Crystal & System & Method & Remark & Total spin magnetisation in charge state 0 [μB] & Nearest-neighbor distance of the S atom, to Ga, charge state 0 [Å] & IAO atomic charge of S for the defect in charge state 0 [e] & Largest atomic Hirshfeld spin population, on In, charge state 0 [μB] \\
\hline
arsenic vacancy with an added sulfur atom near the interface of Al$_{2}$O$_{3}$ deposited on cation-terminated In$_{0.5}$Ga$_{0.5}$As(001) & 2.0 Å inside In$_{0.5}$Ga$_{0.5}$As from interface 1, the cation-terminated top In$_{0.5}$Ga$_{0.5}$As (001) surface capped by Al$_{2}$O$_{3}$ & DFT-HSE06 & one site in one model & 1 & 2.324 & -0.31 & 0.35 \\